Calculated properties

Within r²SCAN, Nb2Ni5Si3P3S2 in P3m1 is found to have an enthalpy of formation of -0.68 eV per atom.

Ti8Mo9Al47 in Pmmm was studied in r²SCAN, where its enthalpy of formation equals -0.38 eV per atom.

Na2GeO3 in Cmc21 was studied in GGA-PBEsol, where its enthalpy of formation equals -1.82 eV per atom.

Within r2SCAN+U, MoTeO6 in Pc is found to have an enthalpy of formation of -1.46 eV per atom.